First-principles data

At the r2SCAN+rVV10 level, tetragonal zinc silicon arsenide (100) on top of zinc-blende beryllium telluride (100), lattice match 2 (remark: not checked against measurements) shows a valence-band offset (ZnSiAs2 minus BeTe) of -0.21 eV and a conduction-band offset (ZnSiAs2 minus BeTe) of -0.91 eV.